Task: estimate the PBEsol result for Br1 Cl3 F4 Rb2 Sc2 in I4mm.
Answer: longitudinal sound velocity v_l (polycrystalline) 4.863 km s⁻¹, transverse elastic wave velocity in the polycrystal 2.703 km s⁻¹ and Debye temperature from elastic constants 313.9 K

Q: What does MVS give for As4 Ga1 N1 Sb4 in I-4?
A: The D(E) averaged from about 0.2 eV below to about 0.2 eV above E_F is 0.033 states/eV per atom.

Q: What does HISS give for Cd1 In2 Mg1 Pt2 in P-4m2?
A: The volume per atom is 21.4 A^3/atom.

Task: estimate the PBEsol result for Sc2InYN4 in R3m.
Answer: C33 366.6 GPa, C44 101.5 GPa, Hill-averaged Poisson ratio 0.245, longitudinal sound velocity v_l (polycrystalline) 7.676 km s⁻¹, transverse elastic wave velocity in the polycrystal 4.462 km s⁻¹ and Debye temperature from elastic constants 639.0 K

Task: estimate the HSE06 result for Ag3 La1 Si2 in Cmmm (remark: without LO-TO splitting).
Answer: highest optical phonon frequency at Γ 262 cm^-1

Q: What does PBEsol give for H1 Rb1 Se1 in P2_1/m (remark: without LO-TO splitting)?
A: The highest optical phonon frequency at Γ is 2282 cm^-1.

Q: What does PBEsol give for Pb4Zn2SnTe7 in R3m?
A: The D(E) averaged from about 0.4 eV below to about 0.4 eV above E_F is 0.172 states/eV per atom.

Q: What does MEAM (force field) give for Ni1 V1 in P2_1/m?
A: The volume per atom is 12.4 A^3/atom.

Task: estimate the HSE06 result for Au1 Cs2 H1 in R-3m.
Answer: calculated VBM–CBM gap 2.71 eV

Task: estimate the HSE06 result for Br1 Cl3 In4 in Cm.
Answer: volume per atom 32.2 A^3/atom

Q: What does LDA give for YMn2SiP in I4mm (remark: doubtful: it includes the strain energy of another functional's geometry)?
A: The formation energy from the elements is -0.81 eV/atom.

Task: estimate the TPSSh result for Al1 In1 N4 Sc2 in P4mm.
Answer: calculated smallest valence-to-conduction band gap at the same k-point 1.146 eV

Q: What does HSE06 give for Ga1 In4 P2 Sb3 in R3m (+0.8% biaxial strain in the (0001) plane)?
A: The calculated VBM–CBM gap is 0.00 eV.

Task: estimate the HSEsol result for Cu1 Ga1 Mg1 in I4mm (on the lattice of MgPdGa).
Answer: calculated VBM–CBM gap 0.00 eV

Q: What does LDA+U give for Co2 La1 Lu1 Si2 in Imma?
A: The calculated VBM–CBM gap is 0.00 eV.

Q: What does HSE06 give for Al2 Bi3 Ga1 H3 Rb3 in R3 (+3% uniaxial strain along [1-100], other dimensions held)?
A: The calculated smallest valence-to-conduction band gap at the same k-point is 0.645 eV, the energy difference ΔE with respect to the unstrained lattice is 4.724 meV atom⁻¹ and the applied uniaxial stress (σ > 0 for tension) is 1.730 GPa.